Simulation summary

According to RPBE on r²SCAN geometries, a recoiling O atom in InGaZnO4 (layered, Ga/Zn-ordered structure, axes b < a < c, bonded to 1 Ga and 3 In, 182-atom cell at 0 K, kicked along [-0.93 1 -0.13], 51° from pointing at a bonded neighbour, on a line that passes 0.7 Å from the O atom 3.3 Å ahead, one trajectory after a recoil of 20.6 eV) (remark: not checked against measurements) has an E_stored (relaxed defect configuration) of 5.89 eV.
According to RPBE, Ag₂Ca in Imma (remark: not checked against measurements) has a G/A (ballistic) across (111) of 0.510 ×10¹⁵ S/m² and an orientation-averaged ballistic conductance per unit area of 0.477 ×10¹⁵ S/m².
According to G0W0@ωB97X-D3(BJ)//ωB97X-D3(BJ), gaseous SnCl3(SMe) (name: trichloro(methanethiolato)tin) has an ionisation energy of occupied level 1, counted from the highest, degenerate levels grouped of 10.1 eV.
According to TASK, a near-interface Ga vacancy, SiO₂ on (11̄00) GaN (d_int = 0.6 Å in GaN (interface #2), 1NN shell: 3 N, 1 O) (remark: one site in one model; a metastable level in HSE06; includes a wider rearrangement of the stack; the carrier is trapped on other atoms nearby; not converged with the cell's size; the same calculation in HSE06 missed its lab check) has a (+3/+2) charge transition level above the VBM of GaN of 0.59 eV and a (+2/+1) charge transition level above the VBM of GaN of 0.16 eV.